{"compound": "Ru(0001) with adsorbed CHICO", "method": "rev-vdW-DF2", "remark": "some starts fell apart, so it may be short-lived", "shortest adsorbate-to-substrate O–Ru bond distance [Å]": 2.10, "shortest adsorbate-to-substrate C–Ru bond distance [Å]": 2.08, "shortest adsorbate-to-substrate I–Ru bond distance [Å]": 2.65, "O-C bond length of the adsorbed species [Å]": 1.31, "d_C–C of the adsorbed species [Å]": 1.45, "C-H bond length of the adsorbed species [Å]": 1.10}